the reaction Rh(cod)(Cp)* → Rh(cyclo[CCHCHCHCH])(cod)* + H* on Rh(211) precovered with 11.2 H per nm² (1.78 nm² cell, cod: 1,5-cyclooctadiene) was studied in rev-vdW-DF2, where its breaking C-H bond distance at the TS equals 1.59 Å, its magnitude of the TS imaginary frequency with the slab atoms held fixed equals 891 cm⁻¹, its q_Bader(ads) at the TS equals -0.12 e and its E_ZPE(TS) − E_ZPE(IS) equals -0.22 eV.